GFN1-xTB (tight binding) gives orthorhombic ordered W₀.₇₅Mo₀.₂₅Se₂ (Pmm2) a m_e* of 0.68 m_0.
PBE+D3(BJ) predicts that β-InSe (P63/mmc) has an a of 4.033 Å, a c-axis length of 16.76 Å, a crystal density of 5.452 g/cm3 and an average nearest-neighbor distance ⟨d_NN⟩ of 2.660 Å. Experiment gives it a = 4, c = 16.62 Å (β, exfoliated flakes, X-ray diffraction) and a density of 5.55 g/cm³ (hexagonal).